1. (11-20)-oriented PdPtSi4 surface (space group #166), slab thickness = 8.7 Å: GGA-PBE surface formation energy 0.77 J m-2
2. ZnHg2Cd5Se8 (space group #8), I_Se center (site 2 of 8), doped with 6.25% iodine: LDA computed HOMO-LUMO energy gap ΔEHL 0.000 eV
3. InCu2ScO4 (space group #164), Zn_Cu center, doped with 12.5% zinc: GGA-PBE computed widest gap in the density of states around EF 0.458 eV, computed HOMO-LUMO energy gap ΔEHL 0.000 eV
4. Hf4ZnCa2SnO12 (space group #71): GGA-PBE CBM effective mass 0.73 m_0
5. CuNi3 (space group Pm-3m): EAM (force field) compression modulus 180 GPa
6. SnHfS4 (space group #10), sheet, 2 ML: PET-MAD-S 1.6+D3(BJ) (machine-learned potential) energy of cleavage 0.33 J m-2
7. (10-10)-oriented AuPd surface (space group #166), slab thickness = 4.1 Å: GGA-PBE N(E) within ~0.2 eV of EF 1.040 states/eV per atom
8. SnAl2PbO6 (space group #146), P_O center (site 1 of 2), doped with 8.33% phosphorus: rSCAN total spin magnetic moment of the cell 1 Bohr magnetons, maximum spin magnetic moment on a single atom 0.318 Bohr magnetons